Relaxed structures from a DFT study of Be on Si's site at the perfect screw dislocation in Si (Fd-3m)

They can include metastable forms and reference structures, such as a clean host or a free molecule. Learned potentials proposed many of the starting structures, and made any amorphous part.

The defect in the dipole's cell (BeSi575), relaxed in r2SCAN:
576
Lattice="20.3435 -18.8596 1.9249 19.8426 18.8596 -1.9245 0 0 15.3992" pbc="T T T"
Si 28.898 9.817 -0.957
Si 13.284 8.964 -0.688
Si 26.665 9.073 -0.727
Si 13.28 6.609 -0.623
Si 15.503 9.773 -0.55
Si 24.412 13.01 -0.573
Si 17.769 5.878 -0.455
Si 24.454 5.929 -0.518
Si 19.976 9.041 -0.489
Si 22.198 9.846 -0.53
Si 15.5 12.132 -0.522
Si 22.189 12.205 -0.483
Si 19.988 6.684 -0.442
Si 17.718 12.936 -0.446
Si 17.803 3.524 -0.313
Si 17.693 15.292 -0.322
Si 19.906 16.106 -0.297
Si 19.84 18.459 -0.057
Si 13.573 -0.45 0.049
Si 15.739 0.366 -0.026
Si 39.044 0.387 -0.001
Si 5.591 0.441 0.076
Si 28.808 0.5 0.343
Si 34.333 3.47 0.302
Si 24.646 -3.509 0.402
Si 13.506 -2.809 0.357
Si 32.003 2.645 0.415
Si 5.48 2.785 0.354
Si 26.87 -2.706 0.549
Si 11.32 -3.7 0.642
Si 7.715 3.507 0.606
Si 11.308 -6.018 0.715
Si 7.708 5.881 0.702
Si 29.139 -6.677 0.841
Si 30.028 6.664 0.812
Si 30.022 9.021 0.92
Si 9.057 -6.684 1.043
Si 9.924 9.013 0.972
Si 9.924 6.65 1.051
Si 31.355 -5.909 1.187
Si 27.781 6.002 1.186
Si 12.161 9.757 1.194
Si 25.551 9.849 1.244
Si 31.341 -3.535 1.281
Si 27.765 3.679 1.278
Si 14.413 5.845 1.35
Si 25.546 12.214 1.302
Si 6.762 -2.663 1.376
Si 12.208 2.679 1.351
Si 16.636 6.646 1.444
Si 23.332 6.708 1.416
Si 16.627 9.003 1.391
Si 23.323 9.066 1.378
Si 18.848 9.808 1.435
Si 14.374 12.918 1.387
Si 4.543 -3.486 1.498
Si 33.566 -2.793 1.515
Si 14.431 3.487 1.496
Si 21.112 5.905 1.491
Si 18.837 12.164 1.473
Si 21.055 12.969 1.465
Si 10.287 -0.548 1.602
Si 18.93 2.737 1.645
Si 25.575 2.787 1.563
Si 21.146 3.549 1.626
Si 21.024 15.324 1.6
Si 33.446 -0.441 1.79
Si 23.339 -0.386 1.929
Si 2.189 0.416 1.899
Si 12.407 0.355 1.884
Si 18.995 0.387 1.91
Si 25.507 0.428 1.861
Si 35.669 0.366 1.885
Si 16.787 -0.43 1.957
Si 6.674 -0.338 2.023
Si 19.128 -16.121 2.164
Si 21.347 -15.307 2.192
Si 21.277 -3.543 2.211
Si 16.834 -2.783 2.185
Si 35.544 2.712 2.191
Si 21.335 -12.953 2.324
Si 19.082 -6.705 2.335
Si 21.302 -5.899 2.348
Si 14.621 -3.588 2.288
Si 23.489 -2.729 2.261
Si 4.351 3.573 2.278
Si 14.613 -13.032 2.435
Si 16.85 -12.23 2.354
Si 23.557 -12.151 2.403
Si 16.859 -9.869 2.413
Si 23.559 -9.793 2.437
Si 19.084 -9.063 2.375
Si 14.631 -5.943 2.415
Si 25.786 -6.633 2.516
Si 10.155 -2.771 2.509
Si 12.411 -9.091 2.612
Si 25.78 -8.988 2.577
Si 12.416 -6.743 2.626
Si 28.038 -3.503 2.593
Si 31.097 3.48 2.557
Si 28.024 -5.87 2.707
Si 8.814 2.868 2.654
Si 31.128 5.848 2.689
Si 28.796 0.547 2.851
Si 8.709 0.562 2.929
Si 28.895 9.829 2.897
Si 7.936 -5.865 3.034
Si 11.06 5.848 3.045
Si 32.506 -6.752 3.109
Si 28.879 2.856 3.144
Si 26.666 9.073 3.15
Si 7.946 -3.497 3.152
Si 30.244 -2.777 3.231
Si 11.065 3.482 3.184
Si 13.287 6.633 3.234
Si 26.667 6.715 3.166
Si 13.278 8.995 3.169
Si 24.445 5.932 3.341
Si 15.504 9.782 3.299
Si 22.195 9.838 3.318
Si 15.494 12.141 3.325
Si 24.409 12.999 3.266
Si 34.7 -3.582 3.435
Si 17.763 5.87 3.393
Si 19.983 6.678 3.405
Si 19.973 9.035 3.359
Si 22.187 12.197 3.364
Si 17.713 12.945 3.403
Si 36.913 -2.777 3.538
Si 3.392 -2.718 3.479
Si 15.573 2.699 3.478
Si 17.791 3.514 3.532
Si 24.463 3.577 3.481
Si 17.685 15.303 3.529
Si 22.253 2.766 3.578
Si 19.898 16.111 3.556
Si 26.763 -0.353 3.738
Si 3.237 -0.377 3.813
Si 36.859 -0.42 3.762
Si 15.611 0.357 3.832
Si 22.296 0.415 3.842
Si 39.067 0.388 3.818
Si 19.822 18.463 3.816
Si 13.385 -0.458 3.931
Si 20.105 -0.403 3.864
Si 5.403 0.436 3.894
Si 32.487 0.354 3.851
Si 22.48 -16.093 4.089
Si 17.955 -15.344 4.094
Si 17.951 -3.571 4.125
Si 20.163 -2.756 4.107
Si 24.632 -3.495 4.249
Si 13.491 -2.802 4.206
Si 30.378 -0.56 4.16
Si 5.467 2.795 4.203
Si 34.493 3.488 4.221
Si 17.982 -12.991 4.258
Si 24.681 -12.933 4.33
Si 20.209 -12.185 4.255
Si 20.21 -9.827 4.301
Si 22.434 -9.023 4.346
Si 15.751 -6.729 4.327
Si 22.432 -6.664 4.298
Si 17.97 -5.926 4.254
Si 13.518 -12.249 4.42
Si 15.748 -9.087 4.357
Si 24.655 -5.857 4.396
Si 26.851 -2.678 4.372
Si 32.278 2.676 4.375
Si 26.906 -12.153 4.504
Si 13.53 -9.893 4.492
Si 26.907 -9.798 4.518
Si 11.259 -3.525 4.456
Si 7.654 3.684 4.492
Si 11.265 -5.9 4.55
Si 7.667 6.002 4.567
Si 29.145 -6.69 4.696
Si 30.015 6.653 4.689
Si 29.137 -9.048 4.767
Si 9.928 9.022 4.823
Si 30.017 9.016 4.765
Si 9.05 -6.668 4.902
Si 9.921 6.664 4.896
Si 31.398 -6.026 5.021
Si 31.409 -3.707 5.096
Si 27.802 5.888 5.05
Si 12.158 9.773 5.07
Si 25.534 9.872 5.094
Si 6.771 -2.696 5.197
Si 12.221 2.65 5.23
Si 27.798 3.514 5.174
Si 14.415 5.832 5.198
Si 16.628 9.002 5.24
Si 23.316 9.068 5.231
Si 25.531 12.227 5.157
Si 14.38 12.912 5.25
Si 4.548 -3.503 5.336
Si 21.104 5.908 5.342
Si 16.638 6.642 5.296
Si 23.322 6.71 5.269
Si 18.851 9.807 5.284
Si 18.84 12.166 5.319
Si 21.061 12.973 5.312
Si 33.593 -2.813 5.372
Si 8.69 0.531 5.45
Si 25.575 2.783 5.414
Si 14.444 3.47 5.352
Si 21.033 15.331 5.445
Si 18.917 2.737 5.494
Si 21.128 3.553 5.479
Si 33.659 -0.454 5.68
Si 6.569 -0.371 5.729
Si 18.974 0.385 5.737
Si 25.688 0.437 5.68
Si 16.783 -0.434 5.761
Si 23.464 -0.377 5.773
Si 2.188 0.416 5.795
Si 35.823 0.362 5.752
Si 12.306 0.325 5.877
Si 19.119 -16.121 5.987
Si 21.344 -15.315 6.024
Si 16.826 -2.785 6.026
Si 14.615 -3.594 6.132
Si 21.288 -3.533 6.066
Si 23.504 -2.72 6.12
Si 35.665 2.703 6.074
Si 4.344 3.573 6.128
Si 21.34 -12.96 6.168
Si 16.87 -12.214 6.213
Si 19.093 -9.053 6.228
Si 19.089 -6.696 6.189
Si 21.309 -5.889 6.2
Si 14.647 -13.015 6.309
Si 23.562 -12.158 6.25
Si 16.871 -9.856 6.267
Si 23.559 -9.802 6.285
Si 14.63 -5.949 6.256
Si 12.404 -9.09 6.437
Si 25.787 -9.02 6.42
Si 12.406 -6.732 6.427
Si 25.783 -6.658 6.359
Si 28.007 -3.507 6.413
Si 8.82 2.754 6.359
Si 31.12 3.48 6.426
Si 28.008 -5.874 6.548
Si 10.164 -2.881 6.502
Si 31.134 5.85 6.553
Si 30.364 -0.585 6.673
Si 28.893 9.815 6.746
Si 10.269 -0.575 6.779
Si 7.918 -5.861 6.894
Si 30.256 -2.892 6.938
Si 11.042 5.844 6.887
Si 32.502 -6.732 7.007
Si 7.916 -3.496 7.031
Si 11.03 3.477 7.005
Si 26.659 6.727 6.976
Si 13.285 8.963 7.012
Si 26.659 9.076 6.975
Si 28.924 2.758 7.105
Si 13.281 6.608 7.077
Si 15.504 9.772 7.15
Si 24.412 13.009 7.128
Si 17.772 5.878 7.248
Si 24.446 5.928 7.185
Si 19.977 9.041 7.213
Si 22.199 9.844 7.173
Si 15.501 12.131 7.179
Si 22.188 12.204 7.218
Si 34.707 -3.595 7.296
Si 3.409 -2.719 7.321
Si 15.596 2.708 7.343
Si 24.459 3.574 7.332
Si 19.992 6.683 7.262
Si 17.719 12.935 7.254
Si 36.915 -2.782 7.404
Si 22.249 2.767 7.423
Si 17.811 3.524 7.396
Si 17.695 15.291 7.382
Si 19.906 16.106 7.404
Si 32.402 0.321 7.556
Si 22.293 0.413 7.648
Si 19.841 18.458 7.648
Si 13.574 -0.45 7.75
Si 3.363 -0.374 7.672
Si 20.086 -0.403 7.692
Si 26.67 -0.375 7.722
Si 36.868 -0.432 7.668
Si 15.741 0.365 7.676
Si 39.057 0.387 7.697
Si 5.589 0.442 7.775
Si 22.47 -16.09 7.941
Si 18.03 -15.338 7.962
Si 17.943 -3.564 7.972
Si 20.155 -2.754 7.953
Si 28.789 0.531 8.001
Si 5.474 2.786 8.05
Si 18.005 -12.984 8.11
Si 20.224 -12.18 8.103
Si 20.218 -9.824 8.15
Si 22.435 -6.665 8.148
Si 17.964 -5.921 8.103
Si 24.645 -3.508 8.1
Si 13.506 -2.81 8.057
Si 34.528 3.472 8.058
Si 24.682 -12.932 8.188
Si 15.749 -9.081 8.208
Si 22.44 -9.022 8.195
Si 15.745 -6.724 8.179
Si 24.658 -5.866 8.243
Si 26.866 -2.701 8.246
Si 32.316 2.648 8.195
Si 13.521 -12.23 8.277
Si 13.521 -9.865 8.341
Si 11.32 -3.7 8.341
Si 7.71 3.507 8.303
Si 26.899 -12.133 8.402
Si 26.904 -9.782 8.395
Si 11.307 -6.019 8.414
Si 7.706 5.881 8.401
Si 29.142 -6.676 8.54
Si 29.141 -9.04 8.618
Si 30.027 6.668 8.552
Si 30.027 9.028 8.622
Si 9.056 -6.685 8.743
Si 9.923 6.649 8.749
Si 9.923 9.012 8.671
Si 31.358 -5.909 8.885
Si 27.777 6.005 8.887
Si 12.16 9.755 8.892
Si 31.352 -3.535 8.981
Si 27.775 3.687 8.979
Si 14.413 5.845 9.05
Si 25.553 9.849 8.95
Si 25.547 12.215 9.004
Si 6.76 -2.662 9.075
Si 12.208 2.679 9.051
Si 16.636 6.646 9.145
Si 23.341 6.706 9.125
Si 16.627 9.003 9.092
Si 23.326 9.064 9.083
Si 18.848 9.807 9.136
Si 14.376 12.912 9.092
Si 4.541 -3.486 9.198
Si 33.583 -2.807 9.221
Si 14.431 3.487 9.197
Si 21.12 5.904 9.197
Si 18.836 12.164 9.175
Si 21.055 12.969 9.166
Si 10.286 -0.547 9.3
Si 25.592 2.793 9.257
Si 21.166 3.549 9.348
Si 21.024 15.324 9.302
Si 18.944 2.739 9.359
Si 33.474 -0.466 9.503
Si 23.344 -0.382 9.629
Si 2.189 0.416 9.601
Si 12.407 0.355 9.583
Si 19 0.388 9.614
Si 25.509 0.433 9.558
Si 35.695 0.36 9.593
Si 16.79 -0.428 9.659
Si 6.671 -0.337 9.723
Si 19.154 -16.121 9.858
Si 21.363 -15.306 9.887
Si 21.28 -3.54 9.91
Si 16.836 -2.781 9.886
Si 35.663 2.706 9.932
Si 21.34 -12.951 10.023
Si 19.088 -6.7 10.035
Si 21.306 -5.894 10.048
Si 14.622 -3.585 9.988
Si 23.491 -2.725 9.96
Si 4.35 3.573 9.98
Si 16.879 -12.218 10.06
Si 23.56 -12.15 10.102
Si 16.873 -9.86 10.115
Si 23.561 -9.792 10.136
Si 19.094 -9.056 10.075
Si 14.633 -5.941 10.115
Si 14.657 -13.024 10.15
Si 25.788 -6.632 10.214
Si 10.154 -2.77 10.208
Si 12.416 -9.087 10.316
Si 25.782 -8.987 10.276
Si 12.418 -6.738 10.326
Si 28.041 -3.502 10.286
Si 31.207 3.468 10.254
Si 28.025 -5.869 10.404
Si 8.809 2.868 10.352
Si 31.164 5.837 10.403
Si 28.813 0.56 10.522
Si 8.707 0.562 10.627
Si 28.901 9.835 10.6
Si 7.935 -5.863 10.734
Si 11.058 5.848 10.744
Si 32.506 -6.755 10.808
Si 28.969 2.865 10.8
Si 7.945 -3.494 10.851
Si 30.249 -2.777 10.924
Si 11.06 3.482 10.882
Si 13.284 6.633 10.933
Si 26.692 6.715 10.88
Si 13.277 8.995 10.868
Si 26.676 9.074 10.855
Si 15.503 9.781 11.001
Si 22.195 9.839 11.019
Si 15.494 12.138 11.029
Si 24.409 13 10.967
Si 34.703 -3.59 11.144
Si 17.763 5.871 11.094
Si 24.468 5.932 11.051
Si 19.984 6.678 11.106
Si 19.973 9.035 11.059
Si 22.187 12.197 11.064
Si 17.713 12.942 11.106
Si 36.915 -2.783 11.246
Si 3.391 -2.718 11.18
Si 15.573 2.7 11.179
Si 17.792 3.514 11.235
Si 24.543 3.58 11.21
Si 17.686 15.299 11.234
Si 22.307 2.771 11.301
Si 19.898 16.109 11.259
Si 26.78 -0.344 11.426
Si 3.236 -0.377 11.516
Si 36.859 -0.428 11.475
Si 15.612 0.358 11.532
Si 22.312 0.419 11.547
Si 32.5 0.378 11.528
Si 39.067 0.385 11.526
Si 19.82 18.46 11.522
Si 13.385 -0.456 11.63
Si 20.116 -0.397 11.567
Si 5.402 0.436 11.595
Si 22.481 -16.094 11.793
Si 18.031 -15.344 11.814
Si 17.957 -3.565 11.826
Si 20.17 -2.75 11.807
Si 30.394 -0.556 11.83
Si 24.639 -3.49 11.945
Si 13.492 -2.8 11.906
Si 5.465 2.795 11.905
Si 34.503 3.478 11.891
Si 18 -12.988 11.966
Si 24.68 -12.934 12.03
Si 20.22 -12.18 11.959
Si 20.217 -9.823 12.002
Si 22.44 -9.019 12.047
Si 15.757 -6.722 12.027
Si 22.436 -6.659 11.997
Si 17.975 -5.92 11.954
Si 13.543 -12.238 12.122
Si 15.758 -9.079 12.056
Si 24.659 -5.853 12.095
Si 26.858 -2.673 12.064
Si 32.3 2.673 12.138
Si 26.905 -12.154 12.204
Si 13.541 -9.885 12.194
Si 26.906 -9.8 12.218
Si 11.268 -5.894 12.249
Si 11.259 -3.521 12.154
Si 7.653 3.683 12.192
Si 7.666 6.002 12.267
Si 29.143 -6.692 12.394
Si 30.07 6.669 12.407
Si 29.136 -9.049 12.466
Si 9.927 9.022 12.523
Si 30.033 9.026 12.462
Si 9.053 -6.662 12.599
Si 9.92 6.664 12.596
Si 31.396 -6.031 12.717
Si 31.407 -3.713 12.789
Si 27.858 5.899 12.763
Si 12.157 9.774 12.77
Si 25.538 9.872 12.795
Si 6.771 -2.695 12.896
Si 12.217 2.65 12.928
Si 28.011 3.531 12.903
Si 14.412 5.832 12.897
Si 16.627 9.001 12.94
Si 23.319 9.068 12.93
Si 25.533 12.227 12.856
Si 4.549 -3.502 13.036
Si 14.438 3.47 13.049
Si 21.108 5.909 13.041
Si 16.635 6.642 12.994
Si 23.327 6.71 12.969
Si 18.85 9.807 12.983
Si 18.84 12.165 13.02
Si 14.376 12.915 12.95
Si 21.061 12.973 13.012
Si 33.585 -2.807 13.073
Si 8.69 0.531 13.149
Si 21.035 15.33 13.145
Si 18.925 2.739 13.193
Si 25.714 2.79 13.153
Si 21.142 3.554 13.178
Si 6.569 -0.371 13.429
Si 33.635 -0.445 13.375
Si 18.978 0.388 13.436
Si 25.727 0.441 13.384
Si 16.786 -0.43 13.46
Si 23.487 -0.365 13.474
Si 2.186 0.414 13.5
Si 35.801 0.368 13.454
Si 12.304 0.325 13.576
Si 19.14 -16.125 13.716
Si 21.357 -15.317 13.742
Si 16.83 -2.78 13.725
Si 14.619 -3.588 13.832
Si 21.297 -3.525 13.765
Si 23.517 -2.712 13.819
Si 35.615 2.709 13.781
Si 4.347 3.572 13.836
Si 21.342 -12.961 13.873
Si 16.869 -12.212 13.913
Si 19.096 -9.049 13.927
Si 19.094 -6.691 13.889
Si 21.315 -5.884 13.9
Be 31.095 3.544 13.909
Si 14.649 -13.024 14.016
Si 23.563 -12.159 13.953
Si 16.875 -9.854 13.968
Si 23.558 -9.804 13.986
Si 14.635 -5.941 13.955
Si 12.413 -9.073 14.135
Si 25.786 -9.024 14.12
Si 12.412 -6.72 14.125
Si 25.779 -6.663 14.058
Si 27.998 -3.518 14.108
Si 8.82 2.754 14.059
Si 28.003 -5.881 14.247
Si 10.165 -2.881 14.202
Si 31.136 5.739 14.26
Si 30.338 -0.618 14.353
Si 10.268 -0.576 14.479
Si 7.92 -5.86 14.593
Si 30.243 -2.915 14.631
Si 11.042 5.844 14.586
Si 32.499 -6.731 14.706
Si 7.916 -3.495 14.73
Si 11.03 3.477 14.704
Si 26.67 6.723 14.674
Si 34.698 -3.589 14.995
Si 3.411 -2.72 15.022
Si 15.59 2.707 15.036
Si 29.092 2.735 14.957
Si 24.492 3.574 15.02
Si 36.908 -2.78 15.104
Si 22.267 2.767 15.114
Si 32.34 0.327 15.239
Si 22.301 0.414 15.345
Si 3.365 -0.376 15.373
Si 20.09 -0.4 15.39
Si 26.678 -0.381 15.431
Si 36.852 -0.429 15.364
Si 22.475 -16.092 15.654
Si 17.999 -15.341 15.674
Si 17.946 -3.561 15.671
Si 20.159 -2.751 15.652
Si 17.995 -12.988 15.812
Si 20.217 -12.183 15.804
Si 22.434 -6.666 15.848
Si 17.966 -5.918 15.802
Si 24.682 -12.933 15.89
Si 20.215 -9.827 15.85
Si 15.747 -9.077 15.904
Si 22.437 -9.023 15.895
Si 15.747 -6.72 15.878
Si 24.658 -5.868 15.943
Si 13.482 -12.221 15.961
Si 13.522 -9.863 16.036
Si 26.899 -12.133 16.103
Si 26.904 -9.783 16.096
Si 29.14 -9.04 16.319
